Calculated properties

low-density a-InGaZnO4 (ρ = 4.75 g/cm³), Zn atom (bonded to 4 O; 3.00 Å from the defect) at an O vacancy holding one H (charge -1; as H on metal; the missing O was bonded to 3 In; nearest metals In at 1.6 Å, In at 1.9 Å, In at 2.1 Å, Zn at 3.0 Å and Zn at 3.3 Å); DFT-r2SCAN (remark: not checked against measurements; a learned potential made the glass; it may ionize in a larger cell; metals trap two of the electrons, and in HSE06 such forms are almost never as stable as charge +1; without the cell's charged background, about 0.2 eV higher per unit of positive charge; with the core hole its sign may differ); ΔEB(Zn 1s, initial state) with respect to the pristine-film Zn average -0.01 eV; initial-state Zn 1s core-level binding energy shift relative to the same atom in the defect-free structure -0.15 eV